Formula	Space group	Functional	Result
Li2PbGeBr6	No. 146	r2SCAN + spin-orbit coupling	spin splitting of the valence band 34 meV; α (VB spin splitting) 0.35 eV Å; energy separation of the spin-split conduction bands 230 meV; spin-splitting coefficient α_CB 0.98 eV Å
Ge2ClF4	No. 1	r2SCAN + spin-orbit coupling	spin splitting of the valence band 3 meV; energy separation of the spin-split conduction bands 7 meV; spin-splitting coefficient α_CB 0.11 eV Å
CsSbH2Cl8	No. 2	r2SCAN + spin-orbit coupling	spin splitting of the valence band 0.00 meV; α (VB spin splitting) 0.00 eV Å; energy separation of the spin-split conduction bands 0.00 meV; spin-splitting coefficient α_CB 0.00 eV Å
Ca2ScSbO6	No. 12	r2SCAN + spin-orbit coupling	spin splitting of the valence band 0.00 meV; α (VB spin splitting) 0.00 eV Å; energy separation of the spin-split conduction bands 0.00 meV; spin-splitting coefficient α_CB 0.00 eV Å
KYGeS3	P21/m	r2SCAN + spin-orbit coupling	spin splitting of the valence band 0.00 meV; α (VB spin splitting) 0.00 eV Å; energy separation of the spin-split conduction bands 0.00 meV; spin-splitting coefficient α_CB 0.00 eV Å
Ca3SiO	No. 74	r2SCAN + spin-orbit coupling	spin splitting of the valence band 0.00 meV; α (VB spin splitting) 0.00 eV Å; energy separation of the spin-split conduction bands 0.00 meV; spin-splitting coefficient α_CB 0.00 eV Å
K3PaGe2O8	P-3m1	r2SCAN + spin-orbit coupling	spin splitting of the valence band 0.00 meV; α (VB spin splitting) 0.00 eV Å; energy separation of the spin-split conduction bands 0.00 meV; spin-splitting coefficient α_CB 0.00 eV Å
BaB4O6F2	P21/c	r2SCAN + spin-orbit coupling	spin splitting of the valence band 0.00 meV; α (VB spin splitting) 0.00 eV Å; energy separation of the spin-split conduction bands 0.00 meV; spin-splitting coefficient α_CB 0.00 eV Å
OsPS	No. 14	r2SCAN + spin-orbit coupling	spin splitting of the valence band 0.00 meV; α (VB spin splitting) 0.00 eV Å; energy separation of the spin-split conduction bands 0.00 meV; spin-splitting coefficient α_CB 0.00 eV Å
TlScSe4	No. 125	r2SCAN + spin-orbit coupling	spin splitting of the valence band 0.00 meV; α (VB spin splitting) 0.00 eV Å; energy separation of the spin-split conduction bands 0.00 meV; spin-splitting coefficient α_CB 0.00 eV Å
TlAg2InBr6	No. 146	r2SCAN + spin-orbit coupling	spin splitting of the valence band 12 meV; α (VB spin splitting) 0.12 eV Å; energy separation of the spin-split conduction bands 0.00 meV
SbSe6IF6	No. 13	r2SCAN + spin-orbit coupling	spin splitting of the valence band 0.00 meV; α (VB spin splitting) 0.00 eV Å; energy separation of the spin-split conduction bands 0.00 meV; spin-splitting coefficient α_CB 0.00 eV Å
BaAl2Si2O8	No. 164	r2SCAN + spin-orbit coupling	spin splitting of the valence band 0.00 meV; α (VB spin splitting) 0.00 eV Å; energy separation of the spin-split conduction bands 0.00 meV; spin-splitting coefficient α_CB 0.00 eV Å
Ag3NbO4	No. 31	r2SCAN + spin-orbit coupling	spin splitting of the valence band 0.00 meV; energy separation of the spin-split conduction bands 0.00 meV
Na2NiH4	I4/mmm	r2SCAN + spin-orbit coupling	spin splitting of the valence band 0.00 meV; α (VB spin splitting) 0.00 eV Å; energy separation of the spin-split conduction bands 0.00 meV; spin-splitting coefficient α_CB 0.00 eV Å
Sc2Cl3	No. 12	r2SCAN + spin-orbit coupling	spin splitting of the valence band 0.00 meV; α (VB spin splitting) 0.00 eV Å; energy separation of the spin-split conduction bands 0.00 meV; spin-splitting coefficient α_CB 0.00 eV Å